compound & case & method & remark & acceptor level (−1/0) above E$_v$ [eV] & acceptor level (−1/0) below E$_c$ [eV] & double acceptor level (−2/−1) above E$_v$ [eV] & double acceptor level (−2/−1) below E$_c$ [eV] \\
\hline
m-hafnia & Ti replacing Hf (Ti$_{Hf}$) & DFT-HSE06 & less sure for a partly filled d or f shell; the host's gap may be too narrow; this method missed its lab check & 3.71 & 1.97 & 5.33 & 0.36 \\